{"formula": "Co2FeSi", "sg": "Fm-3m", "xc": "r2SCAN", "remark": "doubtful", "N(E) within ~0.4 eV of EF [states/eV per atom]": 0.261, "spin polarization around the Fermi energy [%]": 8.37}
{"formula": "tetragonal Sr2TiNbO6", "sg": "I4/m", "xc": "r2SCAN", "N(E) within ~0.4 eV of EF [states/eV per atom]": 0.211}